Calculated properties

When Ta3Nb3Mo2 (R-3m) is calculated with LDA (remark: doubtful: it includes the strain energy of another functional's geometry), the mixing enthalpy with respect to Im-3m Ta<sub>3</sub>Mo<sub>5</sub> and Im-3m Ta<sub>3</sub>Nb<sub>5</sub> is 11.26 meV/atom.